First-principles data

Q: What does rev-vdW-DF2//r²SCAN+rVV10 give for an inhibitor layer of butylphosphonic acid (bound by BuPO3H2 → PC4H10O3* + ½ H2) on clean Cu(111) surface (1.48 nm² cell) (remark: r2SCAN+rVV10 missed its lab check on layers' densities and losses)?
A: The saturation density of molecules, until sites are exhausted or further molecules bind over 1.0 eV more weakly than the first is 5.4 molecules per nm².

Task: estimate the rev-vdW-DF2//r²SCAN+rVV10 result for an inhibitor layer of (dimethylamino)dimethyl(3,3,3-trifluoropropyl)silane (bound by SiMe2(C2H4CF3)(NMe2) + H* → SiC5H10F3* + C2H7N) on a-SiO$_2$ (4.1 OH/nm²) (1.45 nm² cell) (remark: r2SCAN+rVV10 missed its lab check on layers' densities and losses; one patch of a glass that a learned potential made; the slab has a lower form).
Answer: saturation density of molecules, until sites are exhausted or further molecules bind over 0.5 eV more weakly than the first 2.1 molecules per nm²